DFT results

With DFT-r2SCAN, we obtain for Ag at the symmetric Σ7 [-111] tilt grain boundary on the (321) plane in bcc Mo (0.93 nm² per solute atom) (remark: only its sign was checked against measurements) a change in Griffith work of interfacial separation per solute atom (Rice-Wang, negative if embrittling), solute kept at the site where cleavage finds it of -0.61 eV and a ΔW_sep per unit area, no solute redistribution after cleavage of -0.11 J m-2.